Simulation summary

| formula | symmetry | functional | cell volume per atom [Å³/atom] |
|---|---|---|---|
| Li2CdTiO4 | I-42m | HSEsol | 11.6 |